HSE gives interstitial oxygen near the Si(001)/SiO2 interface (model 2) (on the amorphous SiO2 side of interface 2 at 5.7 Å, 1 O + 1 Si neighbours in the 0 state and 2 Si in the -2 state) (remark: one site in one model; shallow levels aren't counted) a charge state of lowest formation energy with EF at the silicon valence band edge of 0.00 e and a stable charge state with the Fermi level at the conduction band minimum of Si of -2 e.